{"compound": "hexagonal MgZr₅Zn₃", "space_group": "P6₃/mcm", "method": "r²SCAN", "minimum Zr–Zn interatomic distance [Å]": 2.77, "shortest Mg–Mg bond length [Å]": 2.95, "shortest Zr–Zr bond length [Å]": 2.95}
{"compound": "orthorhombic HfTi₃P", "space_group": "Pnma", "method": "r²SCAN", "minimum Ti–P interatomic distance [Å]": 2.53, "minimum Hf–P interatomic distance [Å]": 2.72}
{"compound": "tetragonal Mn₅NiRh₄", "space_group": "P4/mmm", "method": "r²SCAN", "minimum Mn–Ni interatomic distance [Å]": 2.57, "minimum Mn–Rh interatomic distance [Å]": 2.61}
{"compound": "Ni4Pd5Ag", "space_group": "P4/mmm", "method": "r²SCAN", "minimum Ni–Pd interatomic distance [Å]": 2.58, "shortest Ag–Ag bond length [Å]": 2.73}
{"compound": "LaPt3Ga4", "space_group": "P4/mmm", "method": "r²SCAN", "minimum Pt–Ga interatomic distance [Å]": 2.54, "minimum La–Pt interatomic distance [Å]": 3.29}
{"compound": "orthorhombic europous iodide (EuI₂)", "space_group": "Pbca", "method": "r2SCAN+rVV10", "minimum Eu–I interatomic distance [Å]": 3.24}
{"compound": "monoclinic Tl₂CaNpS₄", "space_group": "P2/m", "method": "r2SCAN+rVV10", "minimum Np–S interatomic distance [Å]": 2.66, "minimum Ca–S interatomic distance [Å]": 2.82, "minimum Tl–S interatomic distance [Å]": 3.15}
{"compound": "rhombohedral UIClF", "space_group": "R3m", "method": "r2SCAN+rVV10", "minimum U–F interatomic distance [Å]": 2.42, "minimum Cl–F interatomic distance [Å]": 2.94, "minimum U–I interatomic distance [Å]": 3.29}
{"compound": "orthorhombic CaYGaGe", "space_group": "Amm2", "method": "r²SCAN", "minimum Ga–Ge interatomic distance [Å]": 2.61, "minimum Y–Ge interatomic distance [Å]": 3.05, "minimum Ca–Ge interatomic distance [Å]": 3.06}
{"compound": "monoclinic CaPO₃", "space_group": "P2₁/c", "method": "r²SCAN", "minimum P–O interatomic distance [Å]": 1.53, "minimum Ca–O interatomic distance [Å]": 2.28}
{"compound": "tetragonal Li₂AcAlO₄", "space_group": "I-42m", "method": "r²SCAN", "minimum Al–O interatomic distance [Å]": 1.78, "minimum Li–O interatomic distance [Å]": 2.03, "minimum Ac–O interatomic distance [Å]": 2.52}
{"compound": "cubic copper(I) antimonide (Cu₃Sb)", "space_group": "Fm-3m", "method": "r²SCAN", "shortest Cu–Cu bond length [Å]": 2.67, "minimum Cu–Sb interatomic distance [Å]": 2.67}
{"compound": "monoclinic K₂Na₃TlBr₆", "space_group": "C2/m", "method": "r2SCAN+rVV10", "minimum Na–Br interatomic distance [Å]": 2.97, "minimum K–Br interatomic distance [Å]": 3.23, "minimum Tl–Br interatomic distance [Å]": 3.26}
{"compound": "monoclinic K₃ScTe₃", "space_group": "C2/m", "method": "r2SCAN+rVV10", "minimum Sc–Te interatomic distance [Å]": 2.72, "shortest K–K bond length [Å]": 3.29, "minimum K–Te interatomic distance [Å]": 3.32}
{"compound": "tetragonal Al₂Te₅", "space_group": "I4/m", "method": "r2SCAN+rVV10", "minimum Al–Te interatomic distance [Å]": 2.64, "shortest Te–Te bond length [Å]": 3.04}
{"compound": "MoCrRh2", "space_group": "I4/mmm", "method": "r²SCAN", "minimum Cr–Rh interatomic distance [Å]": 2.70, "minimum Mo–Rh interatomic distance [Å]": 2.70}
{"compound": "orthorhombic Hf₂ZrN", "space_group": "Pnna", "method": "r²SCAN", "minimum Hf–N interatomic distance [Å]": 2.22, "minimum Zr–N interatomic distance [Å]": 2.28}
{"compound": "tetragonal Ca₂Ni₃IrSi₄", "space_group": "P-4m2", "method": "r²SCAN", "minimum Ni–Si interatomic distance [Å]": 2.32, "minimum Ir–Si interatomic distance [Å]": 2.38, "minimum Ca–Ni interatomic distance [Å]": 3.00}
{"compound": "monoclinic Na₃Sc₂RhO₆", "space_group": "C2/m", "method": "r²SCAN", "minimum Rh–O interatomic distance [Å]": 2.11, "minimum Sc–O interatomic distance [Å]": 2.12, "minimum Na–O interatomic distance [Å]": 2.36}
{"compound": "orthorhombic Mn₃Ta₂Se₈", "space_group": "Pbam", "method": "r²SCAN", "minimum Mn–Se interatomic distance [Å]": 2.41, "minimum Ta–Se interatomic distance [Å]": 2.60}
{"compound": "Mn2OF3", "space_group": "C2/m", "method": "r2SCAN+U", "minimum Mn–O interatomic distance [Å]": 1.86, "minimum Mn–F interatomic distance [Å]": 2.00}
{"compound": "SrCa2PdPt6B2", "space_group": "R-3m", "method": "r²SCAN", "minimum Pt–B interatomic distance [Å]": 2.18, "minimum Pd–Pt interatomic distance [Å]": 2.78, "minimum Sr–Pt interatomic distance [Å]": 3.16, "minimum Ca–Pt interatomic distance [Å]": 3.20}
{"compound": "orthorhombic SnGeTe₂", "space_group": "Pnma", "method": "r2SCAN+rVV10", "minimum Ge–Te interatomic distance [Å]": 2.78, "minimum Sn–Te interatomic distance [Å]": 2.94}
{"compound": "orthorhombic Cu₂PS₃", "space_group": "Imm2", "method": "r²SCAN", "minimum P–S interatomic distance [Å]": 2.10, "minimum Cu–S interatomic distance [Å]": 2.30}
{"compound": "Ce2UP3", "space_group": "P-3m1", "method": "r2SCAN+rVV10", "minimum U–P interatomic distance [Å]": 2.86, "minimum Ce–P interatomic distance [Å]": 2.91}
{"compound": "tetragonal NbPd₅Cu₂", "space_group": "I4/mmm", "method": "r²SCAN", "minimum Pd–Cu interatomic distance [Å]": 2.61, "minimum Nb–Pd interatomic distance [Å]": 2.75, "shortest Pd–Pd bond length [Å]": 2.75}
{"compound": "hexagonal copper monobromide (CuBr)", "space_group": "P6₃/mmc", "method": "r²SCAN", "minimum Cu–Br interatomic distance [Å]": 2.37}
{"compound": "orthorhombic TiCr₂Si₆", "space_group": "C222", "method": "r²SCAN", "minimum Cr–Si interatomic distance [Å]": 2.44, "shortest Si–Si bond length [Å]": 2.45, "minimum Ti–Si interatomic distance [Å]": 2.52}
{"compound": "monoclinic In₂GaAlS₆", "space_group": "C2/c", "method": "r²SCAN", "minimum Al–S interatomic distance [Å]": 2.26, "minimum Ga–S interatomic distance [Å]": 2.27, "minimum In–S interatomic distance [Å]": 2.57}
{"compound": "tetragonal Ca₂Rh₄GaSn₃", "space_group": "P-4m2", "method": "r²SCAN", "minimum Rh–Ga interatomic distance [Å]": 2.58, "minimum Rh–Sn interatomic distance [Å]": 2.58, "minimum Ca–Sn interatomic distance [Å]": 3.35}
{"compound": "triclinic AuCl₆F₂", "space_group": "P-1", "method": "r2SCAN+rVV10", "minimum Au–F interatomic distance [Å]": 1.94, "shortest Cl–Cl bond length [Å]": 1.98, "minimum Au–Cl interatomic distance [Å]": 2.27}
{"compound": "orthorhombic LaFeAl₄", "space_group": "Pmma", "method": "r²SCAN", "minimum Fe–Al interatomic distance [Å]": 2.33, "minimum La–Fe interatomic distance [Å]": 3.05}